When the aqueous equilibrium [MoO4]²⁻ + H3PO4 ⇌ [MoO3(HPO4)]²⁻ + H2O (ligand, in any protonation state: phosphate) is calculated with PBE0-D3(BJ)/SMD//B3LYP-D4 with no outer waters (remark: not checked against measurements, and ωB97M-V/SMD's mean absolute error on binding constants is 9.3 log units), the common logarithm of the reaction equilibrium constant at 25 °C is 9.2.